First-principles data

When a ferroelectric Pca2_1 Hf0.5Zr0.5O2(001) film sandwiched between Mo(110) electrodes under short-circuit conditions (8-cation-layer ordered-alloy film, bcc-Mo electrodes strained to the film lattice, monodomain, sharp interfaces, P relative to cubic fluorite, topmost cation layer fully substituted with Sc, 1/2 O vacancies at the top interface per cation in that layer, P pointing toward the top electrode) is calculated with PBEsol on r²SCAN+rVV10 geometries (remark: the same calculation in HSE06 missed its lab check; the film became distorted at an interface), the electron barrier (interface that the polarization points away from) is 1.27 eV, the electron barrier (interface that the polarization points toward) is 0.65 eV, the hole barrier (interface that the polarization points away from) is 2.76 eV and the hole barrier (interface that the polarization points toward) is 3.37 eV.
We ran r²SCAN+rVV10 on the TiN/o-Hf0.5Zr0.5O2/TiN stack in short circuit ((001)-oriented Pca2_1 film, Ti-terminated (111) electrodes) (t = 8 cation planes, cation-ordered alloy, rock-salt TiN strained to lattice-match the film, sharp single-domain model, P measured from the cubic fluorite phase, Nb substituted for the electrode metal in its first plane at the top interface, P directed away from the top interface) (remark: the same calculation in HSE06 missed its lab check; the film became distorted at an interface) and found that its electron barrier (interface that the polarization points away from) is 1.01 eV, its electron barrier (interface that the polarization points toward) is 0.40 eV, its hole barrier (interface that the polarization points away from) is 3.57 eV and its hole barrier (interface that the polarization points toward) is 4.18 eV.